[r²SCAN] Zn2SnO4 (P4122) with Ce at 3.12% of the Zn positions and a dopant density of 7.7×10^20 cm^-3, periodically repeated neutral dopants, site with 4 O neighbors, r2SCAN lattice constants of the pristine host, no SOC (remark: not checked against measurements; the relaxation didn't fully converge): mean energy of the lowest majority-spin Ce f level in the conduction band (above the valence band edge) = 2.79 eV, bottom of the lowest majority-spin Ce f level in the conduction band (above the valence band edge) = 2.78 eV, top of the lowest majority-spin Ce f level in the conduction band (above the valence band edge) = 2.79 eV, filling of the lowest majority-spin Ce f level in the conduction band = 95 %, share on Ce of the lowest majority-spin Ce f level in the conduction band = 97 %
[r²SCAN] InGaZnO4 (R3m) with Ce on 6.25% of the Ga sites (7.7×10²⁰ cm⁻³), crystal with Ga and Zn in separate layers, periodic array of neutral dopants, at the undoped r2SCAN lattice, no spin-orbit coupling (remark: not checked against measurements; its carriers are neither clearly free nor bound): mean energy of the lowest majority-spin Ce f level in the conduction band (above the valence band edge) = 2.31 eV, bottom of the lowest majority-spin Ce f level in the conduction band (above the valence band edge) = 2.23 eV, top of the lowest majority-spin Ce f level in the conduction band (above the valence band edge) = 2.34 eV, filling of the lowest majority-spin Ce f level in the conduction band = 82 %, share on Ce of the lowest majority-spin Ce f level in the conduction band = 83 %